[SevenNet-l3i5 (machine-learned potential)] AgCaNSr (space group Cmcm): G_Hill = 22.63 GPa, VRH-averaged elastic modulus E = 57.15 GPa, Poisson's ratio (Hill) = 0.262, longitudinal acoustic velocity (polycrystalline average) = 3.966 km s⁻¹, speed of sound (shear waves, polycrystal) = 2.251 km s⁻¹, Debye characteristic temperature from elastic data = 261.3 K